With BEEF-vdW, we obtain for Pt₅Ir (space group #12) a D(E) averaged from about 0.2 eV below to about 0.2 eV above EF of 1.744 states/eV per atom.
With AM05, we obtain for CaNiAu (space group Imma) a D(E) averaged from about 0.2 eV below to about 0.2 eV above EF of 0.476 states/eV per atom.
Calculations on Ag₃Ti (space group #194) (+2% biaxial strain parallel to (0001)) with PBEsol+SOC yield a D(E) averaged from about 0.2 eV below to about 0.2 eV above EF of 1.035 states/eV per atom, a maximum local spin moment of 0.640 μB and a highest atom-resolved orbital moment mL in absolute value of 0.007 μB.
Calculations on ZrMo₄N₄ (space group #87) with LDA yield a D(E) averaged from about 0.2 eV below to about 0.2 eV above EF of 0.478 states/eV per atom.
Calculations on YLa₂Ge (space group #123) with r2SCAN+SOC yield a D(E) averaged from about 0.2 eV below to about 0.2 eV above EF of 1.117 states/eV per atom and a Fermi-surface average of vF of 3.544 10⁵ m/s.
Calculations on PdY (space group #63) (lattice parameters set to YNi values) with r2SCAN+rVV10 yield a D(E) averaged from about 0.2 eV below to about 0.2 eV above EF of 0.666 states/eV per atom and a Fermi-surface average of vF of 4.653 10⁵ m/s.
With HSE06, we obtain for TiAg2Al (space group Fm-3m) a D(E) averaged from about 0.2 eV below to about 0.2 eV above EF of 0.398 states/eV per atom, a Fermi-surface average of vF of 5.657 10⁵ m/s, a Voigt–Reuss–Hill shear modulus of 32.19 GPa, a polycrystalline Young's modulus (Hill) of 88.83 GPa, a C11 of 132.1 GPa and a C12 of 118.7 GPa.
Calculations on Zr₃SSeTe₄ (space group #156) (-1% biaxial strain parallel to (0001)) with r2SCAN+rVV10 yield a D(E) averaged from about 0.2 eV below to about 0.2 eV above EF of 0.174 states/eV per atom, an E_strain of 1.635 meV/atom and an average in-plane normal stress (+ tensile, − compressive) of -0.928 GPa.
Calculations on Cu₃AsS₂Se₂ (space group #5) with LDA yield a D(E) averaged from about 0.2 eV below to about 0.2 eV above EF of 0.221 states/eV per atom.
With LDA (VWN), we obtain for Al₃CuSc₃Si₂ (space group #189) a D(E) averaged from about 0.2 eV below to about 0.2 eV above EF of 0.531 states/eV per atom.
With PBEsol, we obtain for Pt4Si3Ge (space group Pm) (-3% uniaxial strain along [001], other dimensions held) a D(E) averaged from about 0.2 eV below to about 0.2 eV above EF of 0.226 states/eV per atom, an E_strain of 12.92 meV/atom and a tension-positive uniaxial stress of -9.371 GPa.
Calculations on Ge₅C (space group #119) with HSE06 yield a D(E) averaged from about 0.2 eV below to about 0.2 eV above EF of 0.015 states/eV per atom.